Computed values

Within r2SCAN+rVV10, an Au dopant on a Ni site (Au_{Ni}) (site 2 of 3) in ZnNi4Y2As3 (C222) (1 out of 12) (remark: doubtful: it includes the strain energy of another functional's geometry) is found to have a substitutional energy of 1.01 eV.
Within r2SCAN+D3(BJ), a Cl dopant on a S site (Cl_{S}) (site 2 of 5) in Sn2Hf2S5Se3 (Pm) (1 out of 10) is found to have a substitutional energy of 0.01 eV.
Within r²SCAN, a vanadium dopant on a Zr site in InNiRuZr (F-43m) (1 out of 8) is found to have a substitutional energy of 1.38 eV.
A Hf dopant on an Y site (Hf_{Y}) in Y4SiSb2 (I-42d) (1 out of 16) was studied in r²SCAN, where its substitutional energy equals 1.39 eV.
Within optPBE-vdW, an Y dopant on a Ta site (Y_{Ta}) in Ta2SrBa3O9 (P-3m1) (1 out of 4) (remark: doubtful: it includes the strain energy of another functional's geometry) is found to have a substitutional energy of 4.35 eV.
Within OFR2, Hg substituting for Ga in Ti3Ga2O (P4132) (1 in 8) (remark: doubtful: it includes the strain energy of another functional's geometry) is found to have a substitutional energy of 1.14 eV.
Within PBEsol, a Bi dopant on an As site (Bi_{As}) in Sc4AsSb3 (Cmmm) (1 out of 4) is found to have a substitutional energy of 1.24 eV.
A Ni dopant on a vanadium site (Ni_{V}) in tetragonal spinel V2ZnO4 (1 out of 8) was studied in r²SCAN (remark: not the ground state; doubtful: the cell's symmetry or starting geometry may have kept it from a lower structure), where its substitutional energy equals 2.73 eV.
Within r²SCAN, a Zn dopant on a Mg site (Zn_{Mg}) (site 1 of 2) in MoWMg2O6 (R3) (1 out of 8) is found to have a substitutional energy of 2.82 eV.
Within HSE06, an O dopant on a N site (O_{N}) (next to 1 Ti and 5 Zr) in TiZr3N4 (P-1) (1 out of 16) (remark: doubtful: it includes the strain energy of another functional's geometry) is found to have a substitutional energy of -1.50 eV.
A Ga dopant on a Ge site (Ga_{Ge}) (next to 3 Ir and 6 Mg) in IrMgGe (P-62m) (1 out of 9) was studied in PBEsol, where its substitutional energy equals 0.15 eV.
Within PBEsol, an Y dopant on a Pu site (Y_{Pu}) in BiPu (Fm-3m) (1 out of 16) is found to have a substitutional energy of -1.06 eV.
Within PET-OMat-S (machine-learned potential), a Zr dopant on a Ta site (Zr_{Ta}) (next to 8 Co and 4 Ru) in Co3Ru3Ta2 (P-4m2) (1 out of 8) is found to have a substitutional energy of 0.25 eV.
Within r²SCAN, a Zn dopant on a Pd site (Zn_{Pd}) (next to 2 In and 10 Pd) in InPd5 (R32) (1 out of 20) is found to have a substitutional energy of -0.81 eV.
Within GAM, an Ag dopant on a Mg site (Ag_{Mg}) (next to 1 Bi, 1 In and 10 Mg) in BiInMg14 (P-6m2) (1 out of 42) is found to have a substitutional energy of -0.16 eV.
Within LDA, a Zn dopant on a Cu site (Zn_{Cu}) in SnCuScS3 (P21/m) (1 out of 6) (remark: doubtful: it includes the strain energy of another functional's geometry) is found to have a substitutional energy of 0.27 eV.